DFT results

initially bare Cu(111), then modified (added I: 1.5 per nm²), recoil ejection of CuI from the surface, kick along the outward normal to the group CuI as a whole with ligands that it shared with its neighbours, which has 9 Cu-Cu and 2 I-Cu bonds to the surface and whose Cu lies 2.22 Å below the highest atom, 0.66 nm² cell at 0 K, one trajectory after a recoil of 5.343 eV | r2SCAN molecular dynamics | z(248.76 fs) − z(0) for CuI: 3.53 angstrom | z(337.05 fs) − z(0) for CuI: 4.03 angstrom